Computed values

HSE06 hybrid DFT predicts that a H interstitial next to In substituting for Hf (Hᵢ–In_Hf) in m-hafnium dioxide (charge +1, spin 1/2, about C1 symmetry, nucleus: H with 1 O at 0.97 Å and 1 Hf at 2.40 Å, part of the defect, 2.88 Å from the atom with the most spin) has a principal ¹H hyperfine value (smallest in size) of -1.93 MHz, a principal ¹H hyperfine value (middle in size) of -3.42 MHz and a principal ¹H hyperfine value (largest in size) of 4.08 MHz. ωB97M-V/SMD//B3LYP-D4 predicts that the first intermediate in the aqueous cleavage of the Zr-O bond of ZrF3-OSi(OH)3 (a cluster model of a silicate of Zr) by HF2⁻ (3 further explicit waters, etchant at 1 mol/L, a path on which the metal first binds the new group; at this point: with the bond whole and a new group other than water on the metal) has a Zr-O Wiberg bond order (bond to the leaving group) of 0.70, an intrinsic atomic orbital charge on the central Zr of 1.85 e and an intrinsic atomic orbital charge on the leaving O of -0.98 e. r²SCAN+rVV10 predicts that the etch step (*Si)SiI3 + I2(g) → *SiI + SiI4(g) (I2 breaking the last Si-Si back bond; once the site has reacted with 2 HI) on (2×1) Si(100) with one hydrogen atom chemisorbed on each atom of the surface dimers (1.18 nm² cell) (remark: its k-points omit Γ, so the gap may be too wide) has a highest occupied level of the slab (before the step, relative to vacuum) of -5.51 eV and a lowest unoccupied level of the slab (before the step, relative to vacuum) of -3.72 eV. r²SCAN ΔSCF predicts that the Hf vacancy next to Ta substituting for Hf (VHf–TaHf) in ordered Hf₀.₅Zr₀.₅O₂ (Pc, monoclinic) (polar orthorhombic phase, Hf and Zr in alternate (001) planes, charge -1, atom: O with 1 O at 1.48 Å and 1 Zr at 2.14 Å, 1.7 Å from the defect) (remark: such values missed their lab check) has a core-level O 1s binding-energy shift (relative to the same site in the perfect crystal) of 1.23 eV, a core-level O 1s binding-energy shift (relative to the mean over O's sites in the perfect crystal) of 1.01 eV, an initial-state part of the O 1s shift (relative to the same site in the perfect crystal) of 1.12 eV and a final-state (screening) part of the O 1s shift (relative to the same site in the perfect crystal) of 0.11 eV.